MS2 run on GeS2 in P42/nmc, -4.5% biaxial strain in the (001) plane finished: calculated smallest direct gap = 2.149 eV
LDA run on ReSe4Sn in P3m1, #156 finished: density of states within about 0.2 eV of the Fermi level = 0.575 states/eV per atom, spin polarisation near the Fermi level = 32.79 %, largest spin moment on one atom = 0.645 μB
TPSS run on elemental tin in P63/mmc, #194 finished: density of states within about 0.2 eV of the Fermi level = 0.042 states/eV per atom
PBE0 run on CrBr3 in R-3 finished: net moment = 0.8 μB per atom [measured: saturation moment per atom 0.75 μB (BiI3 type, saturation magnetization, easy axis c)]
r²SCAN run on GaInO2 in P-6m2, #187 (remark: doubtful) finished: density of states within about 0.2 eV of the Fermi level = 0.065 states/eV per atom
rSCAN run on rock-salt scandium monobismuthide in Fm-3m, #225 finished: density of states within about 0.2 eV of the Fermi level = 0.159 states/eV per atom, mean Fermi velocity = 6.205 10⁵ m/s
SevenNet-0 (machine-learned potential) run on CoCuSn2 in Pnnm, #58 (remark: without LO-TO splitting) finished: top optical phonon = 229 cm⁻¹
SCAN run on WMoSe4, sheet finished: calculated band gap = 1.6 eV